DFT results

monoclinic ZrO2 in P21/c, Se on O's site, on the O site with 3 Zr neighbours at a mean 2.09 Å, net spin 0 μB at charge +8 and 1 μB at charge +7 by HSE06 hybrid DFT (remark: it has rearranged away from the named sites; one charge is never the lowest (negative U); an unsure charge correction; the host also self-traps holes; such energies were too low in their lab check) → vertical optical ionization energy, hole to the valence band, initial charge state +8 3.22 eV
monoclinic HfO2 in P21/c, W on Hf's site next to interstitial H, net spin 1 μB at charge 0 and 2 μB at charge -1 by r2SCAN meta-GGA (remark: such energies were too low in their lab check) → vertical photoionisation energy for electron release from charge state -1 1.90 eV